{"formula": "Al2 Ga1 S1 Se2", "case": "nanosheet", "xc": "LDA", "ΔE_mix vs. isostructural 2D Ga3Se2S and 2D Al3Se2S [meV/atom]": -11.96}
{"formula": "Ga5AsSb4", "sg": "R3m", "xc": "PBE+rVV10L", "remark": "doubtful: it includes the strain energy of another functional's geometry", "ΔEf [eV per atom]": -0.14}